| Formula | Space group | System | Theory | Remark | Result |
|---|---|---|---|---|---|
| Zn2HfO4 | No. 55 | (0 1 0) facet, 9.6 Å slab | r2SCAN | - | optical absorption of the free-standing film at λ = 589 nm 0.000 %; optical absorption of the free-standing film at λ = 193 nm 17.31 % |
| WReS2Se2 | No. 8 | nanosheet, 2-layer | rev-vdW-DF2 | - | optical absorption of the free-standing film at λ = 589 nm 10.04 %; optical absorption of the free-standing film at λ = 193 nm 24.78 % |
| pyrite-type SiN2 | - | (0 0 1) facet, 8.9 Å slab | TASK | - | optical absorption of the free-standing film at λ = 589 nm 0.000 %; optical absorption of the free-standing film at λ = 193 nm 2.777 % |
| CaPS3 | No. 12 | nanosheet, 2-layer | MS-B86bl | - | optical absorption of the free-standing film at λ = 589 nm 0.000 %; optical absorption of the free-standing film at λ = 193 nm 23.54 % |
| LiCaSb | No. 62 | (0 0 1) facet, 8.2 Å slab | PBEsol | - | optical absorption of the free-standing film at λ = 589 nm 7.700 %; optical absorption of the free-standing film at λ = 193 nm 8.610 % |
| Ga3NP2 | No. 119 | (1 0 0) facet, 3.6 Å slab | r2SCAN | - | optical absorption of the free-standing film at λ = 589 nm 0.419 %; optical absorption of the free-standing film at λ = 193 nm 6.721 % |
| Rb2AuCuTe2 | - | (100) film, about 8 Å thick (on the ordered crystal's own axes), with K for the outermost Rb | HISS | doubtful | optical absorption of the free-standing film at λ = 589 nm 0.001 % |
| ordered W0.5Mo0.5STe | No. 6 | nanosheet, 1-layer slab | r²SCAN+rVV10 | - | optical absorption of the free-standing film at λ = 589 nm 12.09 %; optical absorption of the free-standing film at λ = 193 nm 13.96 % |